DFT results

HfZrO4 [Pc], Al on Zr's site next to interstitial H, net spin 1 μB at charge -1 and 0 μB at charge -2, in a metastable form at charge -2 | HSE06 (remark: one charge is never the lowest (negative U); from an extrapolated curve; such barriers missed their lab check, and real ones can be far lower) | electron capture barrier from Marcus theory (initial charge state -1) 0.16 eV
cubic carbon (C) [Fd-3m, No. 227], Se_C center, net spin moment: 0 μB for charge +2, 1 μB for charge +1 | HSE06 (remark: the carrier changes its orbital on the way; such barriers missed their lab check, and real ones can be far lower) | electron capture barrier from Marcus theory (initial charge state +2) 1.37 eV | Marcus hole-capture barrier, q = +1 2.29 eV
monoclinic gallium(III) oxide, N_O–V_O pair, at O sites with 4 Ga neighbors (average 2.01 Å) and 4 Ga neighbors (average 2.01 Å), spin moment 1 μB in the +2 charge state and 0 μB in the +1 charge state, with the +2 charge state in a metastable structure | DD-r2SCAN (remark: the host also self-traps holes; such barriers missed their lab check, and real ones can be far lower) | Marcus hole-capture barrier, q = +1 0.01 eV
monoclinic hafnia, S_O–V_O pair, at O sites with 3 Hf neighbors (average 2.08 Å) and 3 Hf neighbors (average 2.08 Å), spin moment 0 μB in the +2 charge state and 1 μB in the +1 charge state, with the +1 charge state in a metastable structure | HSE06 (remark: it has rearranged away from the named sites; such barriers missed their lab check, and real ones can be far lower) | electron capture barrier from Marcus theory (initial charge state +2) 0.02 eV
hexagonal lanthana, Hf_La center, net magnetization 1 μB (q = 0), 0 μB (q = -1), metastable geometry for q = 0 | r²SCAN (remark: one charge is never the lowest (negative U); from an extrapolated curve; such barriers missed their lab check, and real ones can be far lower) | electron capture barrier from Marcus theory (initial charge state 0) 0.09 eV
diamond cubic silicon, Al_Si–Pt_Si pair, net spin moment: 1 μB for charge 0, 0 μB for charge -1 | r²SCAN (remark: the spin is unsure; such barriers missed their lab check, and real ones can be far lower) | electron capture barrier from Marcus theory (initial charge state 0) 0.04 eV | Marcus hole-capture barrier, q = -1 0.25 eV